Computed values

Within PBE0-D3(BJ)//ωB97X-D3(BJ), the gas-phase dissociative ionization e⁻ + MoO2(OEt) → MoO2⁺ + OEt + 2 e⁻ (remark: not checked against measurements; a structure keeps a stray imaginary mode) is found to have a thermochemical threshold energy at 0 K of 12.99 eV. the gas-phase dissociative electron attachment e⁻ + ScCl2(OEt) → ScCl(OEt)⁻ + Cl was studied in B2GP-PLYP-D3(BJ)//ωB97X-D3(BJ) (remark: not checked against measurements), where its thermochemical threshold energy at 0 K equals 4.30 eV. the gas-phase dissociative ionization e⁻ + NbOF → NbO + F⁺ + 2 e⁻ was studied in r²SCAN-D4//ωB97X-D3(BJ) (remark: not checked against measurements), where its thermochemical threshold energy at 0 K equals 23.37 eV. Within B2GP-PLYP-D3(BJ)//ωB97X-D3(BJ), dissociative attachment of an electron to an isolated Ir(OAc) molecule yielding OAc⁻ and atomic Ir (remark: not checked against measurements; a ground state's spin is unsure) is found to have a thermochemical threshold energy at 0 K of -0.10 eV. the gas-phase dissociative ionization e⁻ + GaPhCl2 → GaPhCl + Cl⁺ + 2 e⁻ was studied in ωB97M-V//ωB97X-D3(BJ) (remark: not checked against measurements), where its thermochemical threshold energy at 0 K equals 17.40 eV. the HfHCl + H⁻ channel of DEA to gaseous HfH$_{2}$Cl was studied in ωB97M-V//ωB97X-D3(BJ) (remark: not checked against measurements; spin-contaminated), where its thermochemical threshold energy at 0 K equals 2.33 eV. the SiClI$_{2}$ + Cl⁻ channel of DEA to gaseous SiCl$_{2}$I$_{2}$ was studied in B2GP-PLYP-D3(BJ)//ωB97X-D3(BJ) (remark: not checked against measurements), where its thermochemical threshold energy at 0 K equals 0.82 eV. the gas-phase dissociative ionization e⁻ + TiCl4(PMe3) → TiCl3(PMe3) + Cl⁺ + 2 e⁻ was studied in PBE0-D3(BJ)//ωB97X-D3(BJ) (remark: not checked against measurements), where its thermochemical threshold energy at 0 K equals 16.19 eV. Within PBE0-D3(BJ)//ωB97X-D3(BJ), e + AlF$_{2}$Cl → Cl + AlF$_{2}$+ + 2e (dissociative ionization, gas phase) (remark: not checked against measurements) is found to have a thermochemical threshold energy at 0 K of 13.64 eV. the dipolar dissociation (DD) channel e⁻ + CF$_{3}$COF → F⁻ + [CF$_{2}$CFO]⁺ + e⁻ (gas phase) (parent molecule: trifluoroacetyl fluoride) was studied in r²SCAN-D4//ωB97X-D3(BJ) (remark: not checked against measurements), where its thermochemical threshold energy at 0 K equals 11.14 eV. Within CCSD(T)//ωB97X-D3(BJ), dissociative electron ionisation of an isolated TaOI molecule giving neutral TaI, O⁺ and 2 outgoing electrons (remark: not checked against measurements; a large triples correction; a ground state's spin is unsure) is found to have a thermochemical threshold energy at 0 K of 21.92 eV. Within r²SCAN-D4//ωB97X-D3(BJ), the H-loss channel forming MoHCl$_{4}$⁻ in DEA to gaseous MoH$_{2}$Cl$_{4}$ (remark: not checked against measurements; the neutral has a lower form) is found to have a thermochemical threshold energy at 0 K of -1.76 eV.